{"formula": "low-density amorphous structure of InGaZnO4 at 4.75 grams per cubic centimetre", "case": "Zn atom (neighbours O at 1.91, 1.98, 1.99 and 2.06 Å; nearest metal Ga at 2.85 Å; 4.54 Å from the defect) at an O vacancy (charge +1; the missing O was bonded to 3 In and 1 Ga; nearest metals In at 2.3 Å, Ga at 2.3 Å, In at 2.4 Å, In at 2.5 Å and In at 3.6 Å)", "xc": "LAK on r2SCAN geometries", "remark": "a learned potential made the glass; this form is never the stable one in HSE06", "s-channel spin population in the atom's projector augmented-wave sphere [electrons]": 0.002, "p spin population ρp inside the atom's PAW sphere [electrons]": 0.002, "d-projected spin population within the atomic PAW sphere [electrons]": 0.002}
{"formula": "amorphous In-Ga-O with In:Ga = 1:2", "case": "In atom (neighbours O at 2.10, 2.15, 2.15, 2.16 and 2.28 Å; nearest metal Ga at 3.01 Å; 2.02 Å from the defect) at an O vacancy (charge +1; the missing O was bonded to 2 In and 2 Ga; nearest metals Ga at 1.7 Å, In at 2.0 Å, In at 2.4 Å, Ga at 2.5 Å and Ga at 3.4 Å)", "xc": "HSE06 on r2SCAN geometries", "remark": "a learned potential made the glass; this form is never the stable one in HSE06", "s-channel spin population in the atom's projector augmented-wave sphere [electrons]": 0.045, "p spin population ρp inside the atom's PAW sphere [electrons]": 0.044, "d-projected spin population within the atomic PAW sphere [electrons]": 0.016}
{"formula": "amorphous phase of In-Ga-Zn-O with 2:1:1 cation stoichiometry", "case": "O atom (neighbours Zn at 1.90 Å (which has 3 O), Zn at 2.01 Å (4 O), In at 2.11 Å (4 O), In at 2.33 Å (6 O); 2.67 Å from the defect) at an O vacancy (charge +1; the missing O was bonded to 2 In and 2 Zn; nearest metals In at 2.1 Å, Zn at 2.2 Å, In at 2.3 Å, Zn at 2.5 Å and Zn at 3.5 Å)", "xc": "HSE06 on r2SCAN geometries", "remark": "a learned potential made the glass; it may ionize in a larger cell; this form is never the stable one in HSE06", "s-channel spin population in the atom's projector augmented-wave sphere [electrons]": 0.009, "p spin population ρp inside the atom's PAW sphere [electrons]": 0.049}
{"formula": "am-Ga2O3", "case": "Ga atom (neighbours O at 1.90, 2.01, 2.01, 2.05 and 2.18 Å; H at 1.73 Å; nearest metal Ga at 2.96 Å; 1.73 Å from the defect) at an O vacancy holding one H (charge 0; as H on metal; the missing O was bonded to 3 Ga; nearest metals Ga at 2.2 Å, Ga at 2.4 Å, Ga at 2.6 Å, Ga at 3.1 Å and Ga at 3.3 Å)", "xc": "HSE06 on r2SCAN geometries", "remark": "a learned potential made the glass; this form is never the stable one in HSE06", "s-channel spin population in the atom's projector augmented-wave sphere [electrons]": 0.002, "p spin population ρp inside the atom's PAW sphere [electrons]": 0.002, "d-projected spin population within the atomic PAW sphere [electrons]": 0.002}
{"formula": "amorphous Ga-Zn-O with Ga:Zn = 5:1", "case": "Zn atom (neighbours O at 1.90, 1.96, 1.98 and 2.06 Å; nearest metal Zn at 3.00 Å; 2.45 Å from the defect) at an O vacancy holding two H (charge +1; as unbonded H and H on metal; the missing O was bonded to 3 Ga; nearest metals Ga at 1.7 Å, Ga at 2.1 Å, Ga at 2.5 Å, Ga at 3.0 Å and Ga at 3.4 Å)", "xc": "HSE06 on r2SCAN geometries", "remark": "a learned potential made the glass; this form is never the stable one in HSE06", "s-channel spin population in the atom's projector augmented-wave sphere [electrons]": -0.003, "p spin population ρp inside the atom's PAW sphere [electrons]": -0.002, "d-projected spin population within the atomic PAW sphere [electrons]": 0.004}
{"formula": "amorphous In-Zn-O with In:Zn = 1:2", "case": "Zn atom (neighbours O at 1.95, 1.96, 1.98 and 2.04 Å; nearest metal Zn at 2.74 Å; 3.92 Å from the defect) at an O vacancy holding one H (charge 0; as H on metal; the missing O was bonded to 4 Zn; nearest metals Zn at 1.7 Å, Zn at 1.8 Å, Zn at 2.3 Å, Zn at 3.2 Å and Zn at 3.4 Å)", "xc": "r2SCAN meta-GGA", "remark": "a learned potential made the glass; this form is never the stable one in HSE06", "s-channel spin population in the atom's projector augmented-wave sphere [electrons]": -0.001, "p spin population ρp inside the atom's PAW sphere [electrons]": 0.002, "d-projected spin population within the atomic PAW sphere [electrons]": 0.012}
{"formula": "amorphous phase of In-Ga-Zn-O with 3:1:1 cation stoichiometry", "case": "In atom (neighbours O at 2.10, 2.12, 2.28 and 2.30 Å; nearest metal Ga at 3.22 Å; 2.1 Å from the defect) with the most spin in its sphere at an O vacancy (charge +1; the missing O was bonded to 4 In; nearest metals In at 2.1 Å, In at 2.2 Å, In at 2.6 Å, In at 2.6 Å and In at 3.7 Å)", "xc": "r2SCAN meta-GGA", "remark": "a learned potential made the glass; the structure isn't a minimum in HSE06; it may ionize in a larger cell; this form is never the stable one in HSE06", "s-channel spin population in the atom's projector augmented-wave sphere [electrons]": 0.078, "p spin population ρp inside the atom's PAW sphere [electrons]": 0.044, "d-projected spin population within the atomic PAW sphere [electrons]": 0.008}
{"formula": "amorphous Ga-Zn oxide (Ga:Zn = 1:1)", "case": "Ga atom (neighbours O at 1.87, 1.89, 1.91, 1.96 and 2.14 Å; nearest metal Zn at 2.78 Å; 4.55 Å from the defect) at an O vacancy (charge +1; the missing O was bonded to 1 Ga and 3 Zn; nearest metals Ga at 1.9 Å, Zn at 2.5 Å, Zn at 2.6 Å, Zn at 2.7 Å and Ga at 3.6 Å)", "xc": "HSE06 on r2SCAN geometries", "remark": "a learned potential made the glass; this form is never the stable one in HSE06", "s-channel spin population in the atom's projector augmented-wave sphere [electrons]": 0.004, "p spin population ρp inside the atom's PAW sphere [electrons]": 0.004, "d-projected spin population within the atomic PAW sphere [electrons]": 0.002}
{"formula": "amorphous phase of In-Ga-Zn-O with 1:1:2 cation stoichiometry", "case": "Zn atom (neighbours O at 1.92, 1.99, 2.06 and 2.11 Å; H at 1.67 Å; nearest metal Zn at 2.82 Å; 1.67 Å from the defect) at interstitial H (charge 0; as H on metal; nearest metals Zn at 1.7 Å, Zn at 1.7 Å, Ga at 2.7 Å, Zn at 3.1 Å and In at 3.2 Å)", "xc": "HSE06 on r2SCAN geometries", "remark": "a learned potential made the glass; the structure isn't a minimum in HSE06; this form is never the stable one in HSE06", "s-channel spin population in the atom's projector augmented-wave sphere [electrons]": -0.014, "p spin population ρp inside the atom's PAW sphere [electrons]": 0.006, "d-projected spin population within the atomic PAW sphere [electrons]": 0.081}
{"formula": "amorphous In-Ga-O with In:Ga = 1:1", "case": "O atom (neighbours Ga at 1.92 Å (which has 5 O), In at 2.12 Å (5 O), In at 2.21 Å (6 O), In at 2.44 Å (4 O); 2.79 Å from the defect) at an O vacancy (charge +1; the missing O was bonded to 2 In and 1 Ga; nearest metals In at 2.1 Å, In at 2.3 Å, Ga at 3.3 Å, In at 3.4 Å and In at 3.6 Å)", "xc": "r2SCAN meta-GGA", "remark": "a learned potential made the glass; it may ionize in a larger cell; this form is never the stable one in HSE06", "s-channel spin population in the atom's projector augmented-wave sphere [electrons]": 0.015, "p spin population ρp inside the atom's PAW sphere [electrons]": 0.039}
{"formula": "amorphous phase of In-Ga-Zn-O with 1:3:6 cation stoichiometry", "case": "O atom (neighbours Ga at 1.85 Å (which has 3 O), Ga at 1.88 Å (4 O), Zn at 1.98 Å (5 O); 2.97 Å from the defect) at an O vacancy (charge +1; the missing O was bonded to 1 In, 1 Ga and 1 Zn; nearest metals Ga at 2.1 Å, In at 2.1 Å, Zn at 2.5 Å, Zn at 3.2 Å and Ga at 3.4 Å)", "xc": "HSE06 on r2SCAN geometries", "remark": "a learned potential made the glass; this form is never the stable one in HSE06", "s-channel spin population in the atom's projector augmented-wave sphere [electrons]": 0.008, "p spin population ρp inside the atom's PAW sphere [electrons]": 0.053}
{"formula": "amorphous In-Ga-O with In:Ga = 2:1", "case": "H atom (neighbours In at 2.12 Å (which has 6 O); nearest O at 1.87 and 2.76 Å) with the most spin in its sphere at interstitial H (charge 0; as H on metal; nearest metals In at 2.1 Å, Ga at 2.7 Å, In at 2.8 Å, In at 3.2 Å and Ga at 3.2 Å)", "xc": "r2SCAN meta-GGA", "remark": "a learned potential made the glass; the structure isn't a minimum in HSE06; this form is never the stable one in HSE06", "s-channel spin population in the atom's projector augmented-wave sphere [electrons]": 0.258}
{"formula": "amorphous In-Ga-Zn oxide (In:Ga:Zn = 1:2:1)", "case": "O atom (neighbours Ga at 1.85 Å (which has 4 O), In at 2.03 Å (4 O), In at 2.13 Å (5 O); 5.2 Å from the defect) at an O vacancy holding one H (charge 0; as H on metal; the missing O was bonded to 1 In and 2 Ga; nearest metals Ga at 1.9 Å, In at 2.1 Å, Ga at 2.6 Å, Zn at 2.7 Å and In at 3.3 Å)", "xc": "HSE06 on r2SCAN geometries", "remark": "a learned potential made the glass; this form is never the stable one in HSE06", "s-channel spin population in the atom's projector augmented-wave sphere [electrons]": 0.003, "p spin population ρp inside the atom's PAW sphere [electrons]": 0.037}
{"formula": "amorphous Ga-Zn-O with Ga:Zn = 2:1", "case": "H atom (neighbours Ga at 1.71 Å (which has 3 O), Ga at 1.72 Å (4 O); nearest O at 2.50 and 2.54 Å) at an O vacancy holding one H (charge 0; as H on metal; the missing O was bonded to 3 Ga; nearest metals Ga at 1.7 Å, Ga at 1.9 Å, Ga at 2.2 Å, Zn at 3.1 Å and Ga at 3.1 Å)", "xc": "r2SCAN meta-GGA", "remark": "a learned potential made the glass; this form is never the stable one in HSE06", "s-channel spin population in the atom's projector augmented-wave sphere [electrons]": 0.036}
{"formula": "amorphous phase of In-Ga-Zn-O with 4:2:3 cation stoichiometry", "case": "Zn atom (neighbours O at 1.88, 1.99, 2.02 and 2.13 Å; nearest metal Zn at 2.79 Å; 4.58 Å from the defect) at an O vacancy (charge +1; the missing O was bonded to 2 In and 1 Zn; nearest metals In at 2.0 Å, Zn at 2.1 Å, In at 2.2 Å, Ga at 3.5 Å and In at 3.5 Å)", "xc": "r2SCAN meta-GGA", "remark": "a learned potential made the glass; it may ionize in a larger cell; this form is never the stable one in HSE06", "s-channel spin population in the atom's projector augmented-wave sphere [electrons]": 0.006, "p spin population ρp inside the atom's PAW sphere [electrons]": 0.004, "d-projected spin population within the atomic PAW sphere [electrons]": 0.001}
{"formula": "amorphous Ga-Zn oxide (Ga:Zn = 1:5)", "case": "Ga atom (neighbours O at 1.84, 1.84 and 1.85 Å; H at 1.73 Å; nearest metal Zn at 2.78 Å; 1.73 Å from the defect) at an O vacancy holding one H (charge 0; as H on metal; the missing O was bonded to 2 Ga and 1 Zn; nearest metals Ga at 1.9 Å, Ga at 2.0 Å, Ga at 2.5 Å, Zn at 2.5 Å and Zn at 3.1 Å)", "xc": "LAK on r2SCAN geometries", "remark": "a learned potential made the glass; this form is never the stable one in HSE06", "s-channel spin population in the atom's projector augmented-wave sphere [electrons]": 0.002, "p spin population ρp inside the atom's PAW sphere [electrons]": 0.003, "d-projected spin population within the atomic PAW sphere [electrons]": 0.000}
{"formula": "amorphous phase of In-Ga-Zn-O with 2:1:3 cation stoichiometry", "case": "H atom (neighbours Zn at 1.83 Å (which has 4 O), Zn at 1.88 Å (4 O); nearest O at 2.20 and 2.26 Å) with the most spin in its sphere at interstitial H (charge 0; as H on metal; nearest metals Zn at 1.8 Å, Zn at 1.9 Å, Zn at 2.6 Å, Ga at 2.6 Å and Zn at 3.0 Å)", "xc": "HSE06 on r2SCAN geometries", "remark": "a learned potential made the glass; the structure isn't a minimum in HSE06; this form is never the stable one in HSE06", "s-channel spin population in the atom's projector augmented-wave sphere [electrons]": 0.262}
{"formula": "amorphous In-Zn-O with In:Zn = 2:1", "case": "In atom (neighbours O at 2.11, 2.14 and 2.19 Å; H at 1.91 Å; nearest metal Zn at 3.06 Å; 1.91 Å from the defect) with the most spin in its sphere at an O vacancy holding one H (charge 0; as H on metal; the missing O was bonded to 3 In; nearest metals In at 2.0 Å, In at 2.0 Å, In at 2.7 Å, In at 3.4 Å and In at 3.5 Å)", "xc": "HSE06 on r2SCAN geometries", "remark": "a learned potential made the glass; it may ionize in a larger cell; this form is never the stable one in HSE06", "s-channel spin population in the atom's projector augmented-wave sphere [electrons]": 0.093, "p spin population ρp inside the atom's PAW sphere [electrons]": 0.085, "d-projected spin population within the atomic PAW sphere [electrons]": 0.004}
{"formula": "amorphous In-Ga oxide (In:Ga = 1:5)", "case": "Ga atom (neighbours O at 1.88, 1.94, 1.95 and 2.31 Å; nearest metal In at 2.93 Å; 1.95 Å from the defect) with the most spin in its sphere at an O vacancy holding one H (charge 0; as H on metal; the missing O was bonded to 1 In and 2 Ga; nearest metals Ga at 1.9 Å, In at 2.1 Å, Ga at 2.1 Å, Ga at 3.1 Å and Ga at 3.6 Å)", "xc": "r2SCAN meta-GGA", "remark": "a learned potential made the glass; this form is never the stable one in HSE06", "s-channel spin population in the atom's projector augmented-wave sphere [electrons]": 0.116, "p spin population ρp inside the atom's PAW sphere [electrons]": 0.088, "d-projected spin population within the atomic PAW sphere [electrons]": 0.008}
{"formula": "amorphous Ga-Zn oxide (Ga:Zn = 1:2)", "case": "Zn atom (neighbours O at 1.90, 1.97, 2.03 and 2.27 Å; H at 1.85 Å; nearest metal Zn at 2.91 Å; 1.85 Å from the defect) at interstitial H (charge 0; as H on metal; nearest metals Zn at 1.7 Å, Zn at 1.9 Å, Ga at 2.9 Å, Zn at 3.6 Å and Ga at 3.7 Å)", "xc": "LAK on r2SCAN geometries", "remark": "a learned potential made the glass; the structure isn't a minimum in HSE06; this form is never the stable one in HSE06", "s-channel spin population in the atom's projector augmented-wave sphere [electrons]": -0.009, "p spin population ρp inside the atom's PAW sphere [electrons]": -0.005, "d-projected spin population within the atomic PAW sphere [electrons]": 0.059}
{"formula": "amorphous In-Ga-Zn oxide (In:Ga:Zn = 3:1:2)", "case": "In atom (neighbours O at 2.13, 2.16, 2.22, 2.26 and 2.36 Å; nearest metal Zn at 3.09 Å; 2.0 Å from the defect) with the most spin in its sphere at an O vacancy (charge +1; the missing O was bonded to 1 In and 2 Zn; nearest metals In at 2.0 Å, Zn at 2.1 Å, Zn at 2.2 Å, In at 3.3 Å and Ga at 3.5 Å)", "xc": "r2SCAN meta-GGA", "remark": "a learned potential made the glass; this form is never the stable one in HSE06", "s-channel spin population in the atom's projector augmented-wave sphere [electrons]": 0.090, "p spin population ρp inside the atom's PAW sphere [electrons]": 0.062, "d-projected spin population within the atomic PAW sphere [electrons]": 0.006}
{"formula": "amorphous phase of In-Ga-Zn-O with 1:3:2 cation stoichiometry", "case": "O atom (neighbours Ga at 1.92 Å (which has 4 O), Zn at 2.00 Å (4 O), In at 2.17 Å (4 O), Zn at 2.19 Å (4 O); 3.05 Å from the defect) at an O vacancy (charge +1; the missing O was bonded to 2 In and 1 Ga; nearest metals In at 1.6 Å, In at 2.3 Å, Ga at 2.8 Å, Zn at 3.3 Å and Ga at 3.4 Å)", "xc": "HSE06 on r2SCAN geometries", "remark": "a learned potential made the glass; this form is never the stable one in HSE06", "s-channel spin population in the atom's projector augmented-wave sphere [electrons]": 0.005, "p spin population ρp inside the atom's PAW sphere [electrons]": 0.032}
{"formula": "amorphous In-Zn oxide (In:Zn = 1:3)", "case": "H atom (neighbours Zn at 1.74 Å (which has 3 O), Zn at 1.85 Å (4 O), In at 2.13 Å (6 O); nearest O at 2.18 and 2.34 Å) with the most spin in its sphere at interstitial H (charge 0; as H on metal; nearest metals Zn at 1.7 Å, Zn at 1.9 Å, In at 2.1 Å, In at 2.7 Å and Zn at 3.1 Å)", "xc": "HSE06 on r2SCAN geometries", "remark": "a learned potential made the glass; the structure isn't a minimum in HSE06; this form is never the stable one in HSE06", "s-channel spin population in the atom's projector augmented-wave sphere [electrons]": 0.202}
{"formula": "amorphous In-Ga-Zn oxide (In:Ga:Zn = 5:1:6)", "case": "O atom (neighbours Zn at 1.98 Å (which has 5 O), In at 2.19 Å (4 O), In at 2.23 Å (6 O), In at 2.29 Å (5 O); 3.08 Å from the defect) at an O vacancy (charge +1; the missing O was bonded to 2 In and 2 Zn; nearest metals Zn at 2.0 Å, In at 2.0 Å, In at 2.1 Å, Zn at 2.2 Å and Zn at 3.1 Å)", "xc": "LAK on r2SCAN geometries", "remark": "a learned potential made the glass; it may ionize in a larger cell; this form is never the stable one in HSE06", "s-channel spin population in the atom's projector augmented-wave sphere [electrons]": 0.007, "p spin population ρp inside the atom's PAW sphere [electrons]": 0.067}
{"formula": "amorphous In-Ga-O with In:Ga = 3:1", "case": "O atom (neighbours In at 2.11 Å (which has 5 O), In at 2.17 Å (5 O), In at 2.28 Å (5 O), In at 2.33 Å (5 O); 2.75 Å from the defect) at an O vacancy (charge +1; the missing O was bonded to 4 In; nearest metals In at 2.0 Å, In at 2.2 Å, In at 2.3 Å, In at 3.0 Å and Ga at 3.2 Å)", "xc": "r2SCAN meta-GGA", "remark": "a learned potential made the glass; it may ionize in a larger cell; this form is never the stable one in HSE06", "s-channel spin population in the atom's projector augmented-wave sphere [electrons]": 0.008, "p spin population ρp inside the atom's PAW sphere [electrons]": 0.045}